Computed values

the gas-phase dissociative electron attachment e⁻ + InMe2(OtBu) → InMe2 + OtBu⁻ was studied in B2GP-PLYP-D3(BJ)//ωB97X-D3(BJ) (remark: not checked against measurements), where its thermochemical threshold energy at 0 K equals 1.72 eV.
Within r2SCAN+rVV10, monoclinic (P21/c) Hf0.5Zr0.5O2 with Al on 12.5% of the cation sites, Ti on 6.25% of the cation sites and compensating vacancies on 3.12% of the O sites (stress-free, one quasi-random Hf13Zr13Al4Ti2O62 cell) is found to have an effective coordination number of Al of 5.0, a mean bond length of Al of 1.894 Å, an effective coordination number of Hf of 6.5, a mean bond length of Hf of 2.115 Å, an effective coordination number of Zr of 6.4 and a mean bond length of Zr of 2.119 Å.
Within r2SCAN with semicore states, a Zn atom (bonded to 4 O at 1.91 to 2.12 Å) in a-InGaZnO$_{4}$ (cooling rate 270 K/ps) (defect-free, quenched sample 1) (remark: such values missed their lab check; a learned potential made the glass) is found to have a quadrupole coupling C_Q of ⁶⁷Zn of -21.6 MHz.
gaseous Zr(NMe2)3(Me-amd) (Me-amd: N,N'-dimethylacetamidinato) was studied in PBE0-D3(BJ), where its shortest Zr-N distance (centre to ligand) equals 2.034 Å, its longest Zr-N distance (centre to ligand) equals 2.320 Å, its intrinsic atomic orbital charge on the central Zr equals 1.41 e and its Bader charge on the central Zr equals 2.45 e.
Within DFT (PBEsol), randomly placed Ta vacancies in TaC [Fm$\bar{3}$m] (5.8 per 100 lattice sites, or 12% of the Ta sites) (remark: some light atoms bonded to each other) is found to have a density of 13.2 g/cm³ and a volume change from the perfect crystal with as many sites (uncertain by 0.5 points or more) of -1.1 %.
Within HSE06 ΔSCF on r2SCAN geometries, the (Zr$_{\mathrm{Si}}$ + O$_{\mathrm{i}}$) complex in α-quartz SiO$_{2}$ (charge 0, atom: Zr with 5 O at 1.94 to 2.17 Å, part of the defect) (remark: such values missed their lab check, which had only other elements) is found to have a core-level Zr 3d binding-energy shift (relative to Zr on Si's site at charge 0) of 0.06 eV.
C on As's site at the antiphase boundary on (110) in AlAs [F$\bar{4}$3m] (after sliding sideways from the ideal structure, charge -1) was studied in HSE06 on r2SCAN geometries (remark: not checked against measurements; the reference site may not be converged), where its segregation energy (on the site nearest the fault plane, negative if bound) equals 0.329 eV and its segregation energy (on the lowest site near the fault, negative if bound) equals -0.141 eV.
Within rev-vdW-DF2, subsurface interstitial O under the Ru/Si-terminated CsCl-type RuSi(110) surface (1.4 O atoms/nm², most stable site 2.15 to 4.3 Å deep) is found to have a vibrational frequency of O in the fixed host (lowest of three modes) of 428 cm⁻¹, a vibrational frequency of O in the fixed host (middle of three modes) of 510 cm⁻¹ and a vibrational frequency of O in the fixed host (highest of three modes) of 601 cm⁻¹.
Within r2SCAN+rVV10, the (100) surface of non-polar orthorhombic (Pbcn) HfO2 (with water at a chemical potential of -1.5 eV from a free molecule's energy at 0 K, lowest termination found) (remark: this method missed its lab check) is found to have a surface energy of 1.59 J/m².
Within HSE06-D3(BJ)//r2SCAN+rVV10, the reaction AlCl* + F* + SiCl4(g) → AlCl2* + SiFCl3(g) at a top Al atom (originally bonded to 5 F) on glassy AlF$_{3}$ (1.39 nm² cell) (remark: not checked against measurements; one site of one small amorphous model) is found to have a reaction energy of the ligand's uptake of -0.11 eV.
The Co$_{\mathrm{Hf}}$ defect in ordered Hf$_{0.5}$Zr$_{0.5}$O$_{2}$ [Pc] (net spin 2 μB at charge +1 and 3 μB at charge 0, in a metastable form at charge 0) was studied in hybrid DFT (HSE06) (remark: the same atoms are lower as another defect), where its mass-weighted displacement ΔQ between the charge states (+1/0) equals 3.46 amu^½ Å and its largest displacement of an atom between the charge states (+1/0) equals 0.32 Å.
one Li atom on free-standing monolayer 1H-MoS2 with a vacancy of one Mo and three of its S neighbours (cut from the upper face) (where it lands from below) was studied in r2SCAN+rVV10 (remark: this method missed its lab check), where its height above the sheet's mid-plane equals -2.22 Å.
Within harmonic transition-state theory on optB88-vdW//rev-vdW-DF2, the Langmuir–Hinshelwood step RuCl4* + Si(CH3)3* → RuCl3* + SiCl(CH3)3* on Ru(0001) (remark: the same calculation in rev-vdW-DF2 missed its lab check on barriers; close to its periodic image, so may depend on the cell's size; the barrier may be too low, as DFT didn't follow the whole path; only an estimate, as no saddle converged) is found to have a log10 of the forward rate constant in s⁻¹ (200 °C, per site at unit coverages) of -8.7, a log10 of the forward rate constant in s⁻¹ (300 °C, per site at unit coverages) of -4.4, a log10 of the forward rate constant in s⁻¹ (400 °C, per site at unit coverages) of -1.3 and a log10 of the backward rate constant in s⁻¹ (300 °C, per site at unit coverages) of 1.6.
Within HSE06 ΔSCF on r2SCAN+rVV10 geometries, a surface Zr atom (bonded to 6 O, and to O of the adsorbate; 1.5 Å below the adsorbate-free surface's top heavy atom) beside the adsorbed product of the step (O)2Zr(C5H5)(NMe2)* + H2O → (O)2Zr(C5H5)(OH)* + HNMe2 (earlier: ZrCp(NMe2)3 binds at O-H and loses NMe2 as HNMe2, then the grafted group loses NMe2 as HNMe2 to another O-H) on hydroxylated m-ZrO$_{2}$($\bar{1}$11) at a bridging OH coverage of 4.5 nm⁻² (coverage 0.75 per nm²) (remark: its lab check passed, but had no case like this; its calibration, in a metal, may not carry over; the product may have lower forms; less sure for a transition metal in a compound) is found to have a core-level Zr 3d5/2 binding energy (from the vacuum level of the adsorbate-free surface, calibrated to one measured line) of 186.18 eV.
The etch step (*Si)2(*SiCl)Si• + CF3I(g) → (*Si)2(*SiCl)SiI + CF3(g) (the dangling bond taking I from CF3I) on silicon (100) surface in the 2×1 reconstruction with one chlorine atom at each end of every dimer (1.18 nm² cell) was studied in r2SCAN+rVV10, where its zero-point correction to the reaction energy (from the separated reactants to the separated products) equals -0.02 eV.
The Sn$_{\mathrm{Zn}}$ defect in ZnTe (with the pure elements as reservoirs) was studied in rev-vdW-DF2 with HSE06 band edges (remark: not checked against measurements), where its formation energy with Fermi level in mid gap equals 1.70 eV and its most stable charge with Fermi level in mid gap equals 0.00 e.
Within DFT (r2SCAN), the fcc Rh Σ3(112)[1$\bar{1}$0] symmetric tilt GB with S solute (1.41 solute atoms per nm²) (remark: this method missed its lab check) is found to have a segregation energy from its most stable site in bulk Rh (negative if bound) (most stable site) of -1.24 eV.
Within rev-vdW-DF2, the reaction Ni(Me-amd)* → Ni* + Me-amd* on Al/Ni-terminated NiAl(110) precovered with 4.3 CN per nm² (0.94 nm² cell, Me-amd: N,N'-dimethylacetamidinate) (remark: this method missed its lab check on clean surfaces' barriers; the surface itself rearranges; the saddle has no imaginary mode on a rigid slab; the layer rearranges into a higher form than its reference, and a lower one may exist; the search may have missed a lower arrangement of the layer) is found to have an activation barrier from the adsorbed reactant of 0.13 eV.
Within DFT (PBEsol), wurtzite-type AlN with ytterbium substituted on 25% of the cation sites (stress-free, one quasi-random Al36Yb12N48 cell, single domain) (remark: not checked against measurements) is found to have an elastic constant C11 of 285 GPa, an elastic constant C12 of 136 GPa, an elastic constant C13 of 122 GPa, an elastic constant C33 of 239 GPa and an elastic constant C44 of 87 GPa.
Within TASK, V_O + S near the interface of a-Al$_{2}$O$_{3}$ on a-InGaZnO$_{4}$ (0.6 Å into the amorphous Al2O3 from interface 1) (remark: one site in one model; includes a wider rearrangement of the stack; the same calculation in HSE06 missed its lab check) is found to have a transition level above valence band of amorphous InGaZnO4 (+2/0) of 0.95 eV.
Within PBEsol on r2SCAN geometries, Ru substituting for Ta in amorphous Ru$_{50}$Ta$_{50}$ (mean over sites) (remark: the same calculation in r2SCAN missed its lab check; a learned potential made the glass; only 1 site gave a value; sites were chosen for an easy hop of the host's atom) is found to have an activation energy of the vacancy hop relative to Ta's own (barrier difference less binding) of 0.37 eV.
C-type Sc$_{2}$O$_{3}$ was studied in optB88-vdW//rev-vdW-DF2 (remark: not checked against measurements), where its harmonic enthalpy of formation at 298 K (from solid Sc and O2 gas at 1 bar) equals -3.840 eV/atom.
Ga$_{3}$Ni$_{5}$ [Cmmm] ((001) top surface, current in that plane and perpendicular to [110], single crystal with fully diffuse surfaces, with the a axis shorter than b) was studied in r2SCAN + a Boltzmann size-effect model (remark: not checked against measurements; its bulk resistivity comes from a calculation that missed its lab check), where its thin-film resistivity at 295 K (5 nm thick) equals 26.9 μΩ cm, its thin-film resistivity at 295 K (10 nm thick) equals 20.3 μΩ cm and its thin-film resistivity at 295 K (20 nm thick) equals 16.8 μΩ cm.
Within RPBE//r2SCAN+rVV10, the reaction Hf(NEtMe)4 → Hf(NEtMe)3* + NEtMe* (dissociative adsorption) on clean TiN(100) (1.16 nm² cell) (remark: not checked against measurements; its electronic state is in doubt) is found to have an adsorption energy before reaction (negative if bound) of 1.32 eV.
the Zn_Si substitutional defect at the Σ11 (113) symmetric [1$\bar{1}$0]-tilt grain boundary in fluorite CoSi$_{2}$ (substituting for Si 1.4 Å from the boundary plane, one solute atom per 0.94 nm²) was studied in DFT (r2SCAN) (remark: not checked against measurements), where its segregation energy from a substitutional site in bulk CoSi2 (negative if bound) equals -0.92 eV.
Within harmonic transition-state theory on r2SCAN+rVV10//rev-vdW-DF2, the reaction CHNH2* → CNH2* + H* on Ni(111) (remark: the same calculation in rev-vdW-DF2 missed its lab check on barriers) is found to have a log10 of the forward rate constant in s⁻¹ (200 °C) of 12.8, a log10 of the forward rate constant in s⁻¹ (300 °C) of 13.1, a log10 of the forward rate constant in s⁻¹ (400 °C) of 13.1 and a log10 of the backward rate constant in s⁻¹ (300 °C, per site at unit coverages) of 5.9.
Within DFT (r2SCAN), an In atom (neighbours O at 2.11, 2.14, 2.15, 2.22, 2.31 and 2.44 Å; nearest metal Ga at 3.03 Å; 2.78 Å from the defect) at interstitial H (charge +1; as a hydroxyl; nearest metals In at 2.6 Å, In at 2.7 Å, In at 2.8 Å, Ga at 2.8 Å and In at 2.9 Å) in amorphous In-Ga-Zn-O (In:Ga:Zn = 3:1:2) (remark: not checked against measurements; a learned potential made the glass; without the cell's charged background, about 0.2 eV higher per unit of positive charge; with the core hole its sign may differ) is found to have an initial-state In 1s binding-energy shift (relative to its element's mean in the defect-free film) of 0.32 eV and an initial-state In 1s binding-energy shift (relative to the same atom without the defect) of 0.40 eV.
Within rev-vdW-DF2, Al(CH$_{3}$)$_{2}$Cl* → Al(CH$_{3}$)Cl* + CH$_{3}$* on Al/Ir-terminated IrAl(110) (remark: this method puts whole depositions too far uphill) is found to have a reaction energy (each species adsorbed separately) of -0.21 eV.
Cu on Ti's site in anatase TiO2 [I41/amd] (charge -1, spin 1, about D2d symmetry, nucleus: Cu with 6 O at 1.96 to 1.99 Å, part of the defect and with the most spin) was studied in DD-PBE0 on HSE06 geometries, where its net spin on the atom (in its Voronoi cell) equals 1.045 electrons.
Within HSE06 on r2SCAN+rVV10 geometries, polar orthorhombic (Pca21) HfO2 with Al on 12.5% of the cation sites and compensating vacancies on 3.12% of the O sites, with the dopants filling adjacent cation planes in turn, normal to the polar phase's a axis (stress-free, Hf28Al4O62 cell, uniform polarization reversal through the tetragonal structure) (remark: the tetragonal structure is distorted) is found to have a computed band gap (at the transition state) of 5.81 eV.
HfN [Fm$\bar{3}$m] (in shear on (001) along [110], other stresses relaxed) was studied in DFT (r2SCAN), where its lowest phonon frequency (over a small supercell's wavevectors without the translations, negative if imaginary, at 24.5% shear strain) equals 1.87 THz.
an intermediate of the gas-phase oxidative addition NbCp(CO)3 + H2 → NbH2Cp(CO)3 (singlet, with both the old and the new bonds) was studied in ωB97M-V//ωB97X-D3(BJ) (remark: not checked against measurements), where its enthalpy at 298 K relative to the separated reactants equals -75.8 kJ/mol.